## Ag$_{2}$Ga$_{2}$Te$_{3}$Se(11-1) surface (C2, monoclinic), outermost layer Te, subsurface AgGa and, on the other side, outermost layer AgTe, subsurface GaTe
r2SCAN+rVV10 results
mean surface excess energy per unit area: 0.41 J/m²
mean surface stress (f$_{xx}$ + f$_{yy}$)/2 (tension positive): 0.7 N/m

## Ca$_{5}$P$_{8}$ (C2/m, monoclinic), hydrogen in an interstitial position
HSE06 hybrid DFT results
(-/+) level relative to the valence band maximum: 1.48 eV
(-/+) level's depth below the conduction band minimum: 0.40 eV

## SrN$_{2}$(110) surface (I4/mmm, tetragonal), outermost layer SrN$_{2}$, subsurface SrN$_{2}$
r2SCAN meta-GGA results
mean in-plane tensile surface stress: 0.9 N/m

## C$_{10}$H$_{12}$FeN$_{6}$O$_{2}$PdS$_{4}$(011) surface (P-1, triclinic), outermost layer C, subsurface H
r2SCAN+rVV10 results
outward relaxation of surface C atoms relative to the slab center: -1.00 angstrom